First-principles data

1. CuAu-ordered Ga0.5Al0.5As: optB88-vdW hole effective mass (harmonic mean over directions) 0.124 m0, shear modulus (VRH average) 40.38 GPa, VRH Young's modulus 99.95 GPa, Poisson's ratio (Hill) 0.237, empirically estimated Vickers hardness 6.098 GPa
2. monoclinic ordered GeS0.25Se0.75 (Cm, monoclinic): DFT-LDA (remark: doubtful: the k-points may have missed a band edge, or a crossing of bands) hole effective mass (harmonic mean over directions) 1.680 m0
3. orthorhombic TlCu2Br3 (Cmcm, orthorhombic): r2SCAN meta-GGA hole effective mass (harmonic mean over directions) 1.341 m0
4. triclinic Hf3Ge3Si6N16 (P1, triclinic): DFT (PBEsol) hole effective mass (harmonic mean over directions) 2.254 m0
5. orthorhombic sodium metasilicate (Na2SiO3) (Cmc2_1, orthorhombic), +1.2% equibiaxial strain in (010): GLLB-SC (remark: doubtful) hole effective mass (harmonic mean over directions) 3.543 m0
6. rhombohedral ordered In0.2Ga0.8P (R3m, rhombohedral): DFT (PBEsol) hole effective mass (harmonic mean over directions) 0.234 m0
7. tetragonal LaYAl2O6 (I-42m, tetragonal), at a pressure of 1.5 GPa: DFT (PBEsol) (remark: doubtful) hole effective mass (harmonic mean over directions) 1.075 m0
8. cubic ordered AlSb0.75As0.25 (P-43m, cubic): WC hole effective mass (harmonic mean over directions) 0.157 m0
9. YIn2Ga9N12 (P1), +1.5% biaxial strain in the (010) plane: DFT (PBE) (remark: doubtful) hole effective mass (harmonic mean over directions) 0.385 m0
10. tetragonal Pb2ZrSnO6 (P4mm, tetragonal), -0.5% equibiaxial strain in (110): DFT (PBEsol) hole effective mass (harmonic mean over directions) 1.003 m0, ΔE vs. the undeformed cell 0.693 meV atom⁻¹, mean in-plane normal stress in the tension-positive convention -1.314 GPa
11. cubic yttrium oxide (Y2O3) (Ia-3, cubic), in the unit cell of In2O3: r2SCAN meta-GGA hole effective mass (harmonic mean over directions) 2.421 m0
12. monoclinic Y2In3AlN6 (Cm, monoclinic): DFT (PBEsol) (remark: doubtful) hole effective mass (harmonic mean over directions) 0.705 m0